Simulation summary

BiGeTe3 (No. 162)
functional: r2SCAN+rVV10
ν of the most intense IR absorption: 76 cm^-1
integrated molar absorption coefficient of the strongest IR line: 724 km/mol per formula unit
total IR intensity per unit volume: 6.46 km/mol per Å³
fraction of the total IR intensity in the strongest line: 66 %
maximum zone-center phonon frequency without the nonanalytic correction: 289 cm^-1